DFT results

r2SCAN, for the best-conducting or the mean polarisation gives cubic LiB6 (space group #221) a lowest plasmon energy for the electric field along the most conductive direction or averaged over directions of 2.29 eV. r2SCAN, for the best-conducting or the mean polarisation gives cubic Mg2IrSn (space group #216) (remark: above a zero of ε1 at 1.55 eV that is too damped to count) a lowest plasmon energy for the electric field along the most conductive direction or averaged over directions of 16.38 eV. r2SCAN, for the best-conducting or the mean polarisation predicts that MgGa2 (space group P6/mmm) has a lowest plasmon energy for the electric field along the most conductive direction or averaged over directions of 13.62 eV. r2SCAN, for the best-conducting or the mean polarisation predicts that VGe2 (space group P6222) (remark: above a zero of ε1 at 0.56 eV that is too damped to count) has a lowest plasmon energy for the electric field along the most conductive direction or averaged over directions of 19.40 eV.